Simulation summary

An ordered alloy with Ga substituting for 1 of 2 Al atoms in AlN [P6₃mc, no. 186] (wurtzite structure, neutral AlGaN2 cell of symmetry P3m1, Ga fills whole (0001) planes, in tension along [0001], other stresses relaxed) was studied in DFT (r2SCAN), where its transverse strain perpendicular to the loading direction and to [21̄1̄0] at 15% tensile strain equals -1.2 %, its transverse strain perpendicular to the loading direction and to [21̄1̄0] at 16.2% tensile strain equals -1.1 % and its transverse strain perpendicular to the loading direction and to [21̄1̄0] at 17.5% tensile strain equals -1.0 %.